Computed values

Pb3Hf2O10 in No. 60, gap: G0W0, wavelength: 589, thickness: 500 by G₀W₀@r2SCAN -> calculated G0W0 band gap to which the spectrum is shifted 1.74 eV